When ScOBr (space group C2/m, #12) is calculated with SCAN+rVV10 (remark: doubtful), the hole effective mass (harmonic mean over directions) is 1.313 mₑ.
We ran HSE06+D3(BJ) on C4H5N2O3P (space group P21/c, #14) (at 4 gigapascals) (remark: doubtful) and found that its hole effective mass (harmonic mean over directions) is 3.527 mₑ.
When HfTi7O16 (space group P1) (+2% uniaxial strain along [001]) is calculated with r2SCAN, the hole effective mass (harmonic mean over directions) is 1.549 mₑ, the strain energy E_s is 2.305 meV per atom and the σ (uniaxial, tension positive) is 3.629 GPa.
We ran LDA on the tin hydride SnH8 (space group I-4m2, #119) (at 1 gigapascals) and found that its hole effective mass (harmonic mean over directions) is 1.290 mₑ.